Computed values

rhombohedral ScBiFe2O6 (R3), in the ferromagnetic phase by PBE -> cell volume per atom 12.3 Å3/atom
tetragonal CuZnS2 (P-4m2) by PBE -> cell volume per atom 19.0 Å3/atom
GeSSe, 2D sheet by MS2 (remark: doubtful) -> E_vac − E_VBM 6.26 eV
orthorhombic Rh3AgB4 (Pmm2), +0.5% axial strain in the [001] direction by PBE -> longest Ag–neighbour distance in the first coordination sphere 2.392 angstrom
tetragonal Sc2GaN3 (I4/mmm) by PBEsol0 -> theoretical direct band gap 2.216 eV
Ti2NbAlC2 (P3m1), at 3 GPa by PBE -> theoretical VBM–CBM gap 0.00 eV
LuNiFeO4 (R3m), -3% biaxial strain in the (0001) plane by PET-OMat-S (machine-learned potential) -> cell volume per atom 12.0 Å3/atom
cubic MnCoAgSn (F-43m), -1.6% axial strain in the [111] direction by LDA -> cell volume per atom 14.4 Å3/atom